Computed values

slab of hexagonal wurtzite Al$_{0.86}$B$_{0.14}$N(0001) in contact on both sides with the N-terminated surface of short-circuited WN(0001) electrodes, 8 cation planes thick, ordered alloy with zigzag chains of the rarer cation, NiAs-type WN strained to fit the film, abrupt single-domain model by PBEsol on r2SCAN+rVV10 geometries (remark: not checked against measurements; the electrode is strained by up to 5.5%; an electrode reconstructed) => E$_{⊥}$ in the film (normal to the film plane, negative if opposing P) 2.6 MV/cm
shorted MIM capacitor with a wurtzite Al$_{0.67}$Sc$_{0.33}$N(0001) dielectric and Pt(111) electrodes, 8 cation planes thick, ordered alloy with zigzag chains of the rarer cation, fcc Pt strained to fit the film, abrupt single-domain model, with Hf in place of all the outermost cations at its top interface, polarized toward the top interface by PBEsol on r2SCAN+rVV10 geometries (remark: not checked against measurements) => E$_{⊥}$ in the film (normal to the film plane, negative if opposing P) -3.0 MV/cm
W/o-Hf$_{0.5}$Zr$_{0.5}$O$_{2}$/W stack in short circuit ((001)-oriented Pca2_1 film, (110)-oriented metal), 8 cation planes thick, ordered alloy, bcc W strained to fit the film, abrupt single-domain model, polarization counted from cubic fluorite, with Sc in place of all the outermost cations and 1/2 O removed for each outermost cation at its top interface, polarized toward the top interface by LDA on r2SCAN+rVV10 geometries (remark: not checked against measurements; the film became distorted at an interface) => E$_{⊥}$ in the film (normal to the film plane, negative if opposing P) -3.0 MV/cm